Computed values

Within HSE06, BaLu₂O₄ [Cmcm] is found to have a calculated energy band gap of 4.38 eV.
Within r2SCAN, scheelite-type sodium neodymium tungstate [I4̄] (remark: 4f levels left out) is found to have a calculated minimum direct band gap of 4.55 eV.
Within r2SCAN+U, Rb2CrO3 [P21/m] is found to have an incompressibility of 36 GPa.
MgMoSc [P4/nmm] was studied in r2SCAN, where its bandwidth of hyperbolic dispersion equals 0.00 eV, its C* (CIE L*C*h) equals 1, its CIE L* equals 81, its color coordinate a* equals -1, its b* value equals 1 and its minimum ħω_p over polarizations equals 2.75 eV.